DFT results

La2GeI2 in #166 was studied in rev-vdW-DF2 (remark: doubtful), where its hole mass (harmonic mean over directions) equals 0.420 m_e.
Within r²SCAN, LiAg2PCl6 in #146 (remark: doubtful) is found to have a hole mass (harmonic mean over directions) of 1.674 m_e.
C8H12 in #15 (pressurized to 2 GPa) was studied in TASK, where its hole mass (harmonic mean over directions) equals 4.220 m_e.
Within PBEsol+D3(BJ), CH4N2Se in #129 (pressurized to 1 GPa) is found to have a hole mass (harmonic mean over directions) of 1.570 m_e.
Mg4SnSe5 in #166 (sheared by +1.12% between the [0001] and [11-20] axes) was studied in GGA-PBEsol, where its hole mass (harmonic mean over directions) equals 0.593 m_e, its energy relative to the unstrained cell equals 0.364 meV/atom and its shear stress equals 0.483 GPa.
Within r2SCAN+D3(BJ), WCl6 in R-3 (at 3 GPa) is found to have a hole mass (harmonic mean over directions) of 0.784 m_e.
Within SOGGA, MgGaAlS3Se in #8 (remark: doubtful) is found to have a hole mass (harmonic mean over directions) of 1.247 m_e.
Within GGA-PBEsol, Rb2LiAlH6 in #225 is found to have a hole mass (harmonic mean over directions) of 0.602 m_e and a median energy of the optical transitions of 6.319 eV.
Within GGA-PBEsol, K2CdSnI6 in R3 is found to have a hole mass (harmonic mean over directions) of 0.640 m_e, a shear modulus (Hill average) of 5.28 GPa, a Young's modulus (Hill average) of 14.53 GPa, an elastic constant C11 of 29.58 GPa and an elastic constant C12 of 19.11 GPa.
Within r²SCAN, chlorine azide (N3Cl) in #36 (remark: doubtful) is found to have a hole mass (harmonic mean over directions) of 6.116 m_e.
Mg2Si2SbPAs2 in P1 was studied in r²SCAN, where its hole mass (harmonic mean over directions) equals 0.270 m_e.
Within LDA, thortveitite-type indium germanate is found to have a hole mass (harmonic mean over directions) of 1.178 m_e.
Within r²SCAN, Al6BAs7 in R3m (+1.5% biaxial strain in the (0001) plane) is found to have a hole mass (harmonic mean over directions) of 0.210 m_e, an energy relative to the unstrained cell of 5.149 meV/atom and a mean in-plane stress, positive in tension of 2.476 GPa.
A sheet of BiSb3SeTe5 (+4% in-plane uniaxial strain perpendicular to the shortest lattice vector) was studied in rSCAN, where its hole mass (harmonic mean over directions) equals 0.383 m_e.
Within mTASK, ordered Sr0.25Ca0.75Po in #221 (biaxially strained by +1.5% in the (110) plane) is found to have a hole mass (harmonic mean over directions) of 0.354 m_e.
C6Br3F3 in #15 was studied in LDA (remark: doubtful), where its hole mass (harmonic mean over directions) equals 2.983 m_e.
Within GGA-PBEsol, KAg2AuS2 in C2/c is found to have a hole mass (harmonic mean over directions) of 0.471 m_e.
ordered Mg0.5Zn0.5Se in #160 (+2.4% biaxial strain in (10-10), no Poisson relaxation) was studied in LDA, where its hole mass (harmonic mean over directions) equals 0.314 m_e.
Within HSE06, Si2H7NS in Cc (+1.5% biaxial strain in the (001) plane) (remark: doubtful) is found to have a hole mass (harmonic mean over directions) of 1.796 m_e.
Within non-SCC DFTB+LJ (tight binding), C30H18 in #15 (pressurized to 4 GPa) is found to have a hole mass (harmonic mean over directions) of 3.437 m_e.
C10H8Cl2F2N2Pt in #2 (pressurized to 0.5 GPa) was studied in r2SCAN+D3(BJ) (remark: doubtful), where its hole mass (harmonic mean over directions) equals 9.333 m_e.
Within r2SCAN+D3(BJ), carbon disulfide (CS2) in #136 (remark: doubtful) is found to have a hole mass (harmonic mean over directions) of 0.982 m_e.
CH4P2O in P-421m (at 3 GPa) was studied in r2SCAN+D3(BJ), where its hole mass (harmonic mean over directions) equals 1.035 m_e.
Within r2SCAN+D3(BJ), C6H16B2Cl4N2 in #2 (remark: doubtful) is found to have a hole mass (harmonic mean over directions) of 3.109 m_e.